First-principles data

CH3OH adsorbed on Ru(0001) precovered with 0.6 cymene per nm², 1.59 nm² cell, cymene: p-cymene
functional: r2SCAN+rVV10//rev-vdW-DF2
remark: the same calculation in rev-vdW-DF2 missed its lab check on clean surfaces; the clean surface's cell may differ in width
change in adsorption energy from the clean surface (positive if weaker): 0.08 eV

IrCl(CO)₃ adsorbed on Ir(111) with an Zn precoverage of 15.5 nm⁻², 1.03 nm² cell
functional: rev-vdW-DF2
remark: this method missed its lab check on clean surfaces; it may split as it lands; it binds differently on the clean surface
change in adsorption energy from the clean surface (positive if weaker): 1.94 eV

adsorbed (CH₃)₃CNH₂ on Rh(111) (cyclopentadienyl precoverage 1.9 nm⁻²), 1.57 nm² cell
functional: RPBE//rev-vdW-DF2
remark: the same calculation in rev-vdW-DF2 missed its lab check on clean surfaces; the clean surface's cell may differ in width
change in adsorption energy from the clean surface (positive if weaker): 0.42 eV

NO adsorbed on (CH₃)₃CN-precovered Mo(110) with 2.9 (CH₃)₃CN per nm², 1.75 nm² cell
functional: rev-vdW-DF2
remark: this method missed its lab check on clean surfaces; the clean surface's cell may differ in width
change in adsorption energy from the clean surface (positive if weaker): 0.02 eV